Calculated properties

Crystal & Space group & System & Method & Remark & Result \\
\hline
Ta₃Ti & Fm3̄m, cubic & - & sX-LDA & - & DOS near EF (about ±0.2 eV) 1.352 states/eV per atom; average vF 6.069 10⁵ m/s \\
stannite-type CuMn2InSe4 & I-42m & +1% uniaxial strain along [110], other dimensions held & vdW-DF-C09 & - & computed band-gap energy 0.89 eV \\
Mn₆SiGeC₂ & I4̄2m, tetragonal & - & r2SCAN+rVV10 & - & magnetic moment per atom 1.46 μ_B/atom \\
Sn6GeSi5 & P3m1 & -0.75% biaxial strain in the (11-20) plane & r²SCAN & - & length of lattice vector a 4.219 Å; c lattice constant 20.97 Å; volumetric mass density 4.722 g/cm³; average distance from each atom to its closest neighbor 2.531 Å; minimum distance from Si to its nearest neighbors 2.366 Å; distance from Si to its farthest first-shell neighbor 2.602 Å \\
NiAg6Al & P4/mmm & - & GGA-PBEsol & without LO-TO splitting & ω_max(Γ) 210 cm-1 \\
BiAc₂Li₄Na₂Sb₃ & Cm, monoclinic & - & r²SCAN & - & directionally averaged hole effective mass (harmonic mean) 0.273 m_e \\
C12H12O4 & C2/m & at 1.5 GPa & DFT-LDA & - & computed band-gap energy 4.04 eV \\
Na2LuScTe4 & P2/m & - & GGA-PBEsol & - & ⟨d⟩ from the Lu site to its 6 NNs 2.993 Å \\
MgCo2AsP & I4mm & - & HSE & - & computed band-gap energy 0.00 eV \\
Mo₄VNb & P2₁/m, monoclinic & - & HSE & - & average volume per atom 15.3 Å3/atom \\
BiScBa₂O₆ & R3̄, rhombohedral & - & TASK & doubtful & directionally averaged hole effective mass (harmonic mean) 1.285 m_e \\
PtNp & Cmcm, orthorhombic & - & optB88-vdW & - & DOS near EF (about ±0.2 eV) 3.324 states/eV per atom; average vF 1.175 10⁵ m/s; spin polarization P close to the Fermi level 81.55 %; largest local magnetic moment (spin contribution) 3.655 Bohr magnetons \\